crystal, symmetry, system, method, remark, result
Ir₅Co₃, Cmmm, -, MS1, -, electronic density of states near the Fermi level (within about 0.4 eV) 1.082 states/eV per atom; spin polarisation near the Fermi level 15.07 %; largest on-site spin moment 1.698 Bohr magnetons
InAl3As2Sb2, P3m1, -, HSE03, -, calculated bandgap 0.27 eV
Ag2Cu3In, Cm, -, PBEsol, -, atomic volume 14.8 Å³/atom
Zr₄C₂SbS, P6̄m2, "neutral V_Zr center (site 2 of 2), 32-atom cell", r²SCAN, -, mean outward displacement of first-shell atoms from the defect site 0.136 Å; largest host-atom relaxation distance 0.137 Å
NbV4W5, P4/mmm, "(110) surface, 6.5 Å film", vdW-DF2, doubtful: it includes the strain energy of another functional's geometry, E_surf 2.38 J m-2
ZrIrCoZn, F-43m, "(110) surface, 10.8 Å film", MACE-MPA-0 (machine-learned potential), -, E_surf 1.72 J m-2
Ca₂MgAsBi, Cmc2₁, -, PET-OMAD-S+D3(BJ) (machine-learned potential), -, Debye temperature ΘD from the average sound velocity 262.8 K
(112̄0)-oriented RbCrSe₂ surface, P3̄m1, 3.8 Å film, r²SCAN, -, largest on-site spin moment 3.195 Bohr magnetons